[r²SCAN] Hf3Sb [I-4], Hf 4f core-level photoemission, reference: hafnium, in space group 194: binding energy from the Fermi level = 14.23 eV, binding energy shift = 0.03 eV, initial state part of the shift = 0.04 eV, screening part of the shift = -0.01 eV
[HSE06 + SOC] Mg2AlTaN4 [Pmn21], holes: Seebeck coefficient at 300 K (doping 1e+18 per cm³) = 620 μV/K, Seebeck coefficient at 300 K (doping 1e+19 per cm³) = 424 μV/K, Seebeck coefficient at 300 K (doping 1e+20 per cm³) = 241 μV/K, Seebeck coefficient at 300 K (doping 1e+21 per cm³) = 114 μV/K